Compound & Space group & Case & measured & Functional & Remark & Result \\
\hline
Mg$_2$Ge$_3$O$_8$ & C2/m & - & - & AMSET without the carriers' screening of phonons (r2SCAN's bands fitted to HSE06's, with spin-orbit coupling) & - & mobility of electrons at 900 K by AMSET 13 cm²/(V s); peak power factor with electrons at 900 K by AMSET 2.2 μW/(cm K²); Seebeck coefficient with 10¹⁹ electrons per cm³ at 900 K by AMSET -278 μV/K; peak figure of merit with electrons at 900 K for an assumed lattice 0.17; mobility of electrons at 900 K by AMSET along the second-best axis 14 cm²/(V s); rate at which polar phonons scatter electrons in the pure crystal at 900 K 363.9 per ps \\
InYBa$_2$Se$_5$ & Cmc2$_1$ & - & - & r2SCAN+rVV10 & - & lowest optical vibration 38 cm⁻¹; highest vibration at Γ, with the longitudinal shift 250 cm⁻¹ \\
InAgSeS & I2$_1$2$_1$2$_1$ & - & - & HSE06 & - & computed band gap 1.23 eV \\
Cr$_2$NiS$_4$ & C2/m & - & ordered moment = 2 μB (monoclinic, for Cr, neutron diffraction) & r2SCAN & the magnetic order is undecided & largest atomic moment 2.62 μB; magnetisation 0.00 T; lead of parallel spins over the best other order -69 meV per magnetic atom \\
CuZn2InSe4 & I-42m & - & - & r2SCAN+rVV10 & - & density 5.57 g/cm³; energy above competing phases 5 meV/atom; cohesive energy 3.30 eV/atom \\
SnIn$_2$MgAs$_4$ & I-42m & - & - & r2SCAN+rVV10 & - & lattice thermal conductivity along a at 300 K by the Boltzmann equation in r2SCAN 12.69 W/(m K); lattice thermal conductivity along b at 300 K by the Boltzmann equation in r2SCAN 12.69 W/(m K); lattice thermal conductivity along c at 300 K by the Boltzmann equation in r2SCAN 12.55 W/(m K); free path beyond which half of the heat is carried at 300 K by the Boltzmann equation in r2SCAN 273.3 nm; mean lattice thermal conductivity with one isotope of each element at 300 K by the Boltzmann equation in r2SCAN 12.74 W/(m K); share of the heat-carrying phonons' scattering that is by four-phonon collisions at 300 K by the Boltzmann equation in r2SCAN 13.6 % \\
Sr3P14 & P21/c & - & - & strained cells' stresses (r2SCAN) & - & longitudinal modulus, as AMSET was given it 45 GPa \\
La2NBr2F & Ibam & (010) surface & - & r2SCAN+rVV10 & - & surface energy 0.27 J/m2 \\